{"compound": "Al1 Mn6 Si1", "space_group": "P4/mmm, tetragonal", "system": "(110) facet", "method": "r²SCAN", "surface energy [J/m²]": 2.07}
{"compound": "Nb1 Ti2 Zn1", "space_group": "Fm3̄m, cubic", "system": "(111) facet", "method": "r2SCAN+rVV10", "surface energy [J/m²]": 2.25}